## ordered Ni3Si3.5Ge0.5 (Pm, no. 6)
LDA results
remark: doubtful: it includes the strain energy of another functional's geometry
formation enthalpy: -0.4 eV per atom

## TiPt2, (010) film, about 8 Å thick, with Ag for the outermost Pt
HSE06 results
theoretical band-gap energy: 0.0 eV

## Ca3RhIn3Ge2, (10-10) film, about 13 Å thick (on the ordered crystal's own axes)
optPBE-vdW results
work function: 3.4 eV

## ZrPt7Ge2 (I4/mmm)
r2SCAN+D3(BJ) results
theoretical band-gap energy: 0.0 eV

## Au14CuGe (Amm2, no. 38)
r2SCAN+D3(BJ) results
electronic density of states near the Fermi level (within about 0.4 eV): 0.304 states/eV per atom

## VNb4O12 (P1, no. 1)
r2SCAN+D3(BJ)-ATM results
remark: doubtful
theoretical width of the largest electronic gap close to EF: 1.506 eV

## Ti4SiC2S (P-6m2, no. 187), (11-20) surface, 7.7 Å film
PBEsol results
electronic density of states near the Fermi level (within about 0.2 eV): 0.509 states/eV per atom

## Mg2HfZn3 (P4/mmm, no. 123), (110) surface, 8.9 Å film
r2SCAN+D3(BJ)-ATM+SOC results
theoretical band-gap energy: 0.0 eV

## KMnCO3F (P-6c2, no. 188), Cr dopant on a Mn site (CrMn), 1 in 6
PBEsol+DMFT results
remark: not the ground state
largest lasting magnetic moment of any d shell in the paramagnetic regime: 4.881 Bohr magnetons
largest instantaneous d-shell moment m_inst: 4.893 Bohr magnetons

## Sc2Ge (P4/nmm, no. 129)
r2SCAN results
lattice parameter along the a axis: 4.073 angstrom
cell length c: 7.460 angstrom

## Ni10Sn3 (P63/m)
r2SCAN results
formation enthalpy: -0.1 eV per atom

## Sc4Ir2Pt (R-3m, no. 166)
r2SCAN results
electronic density of states near the Fermi level (within about 0.4 eV): 0.485 states/eV per atom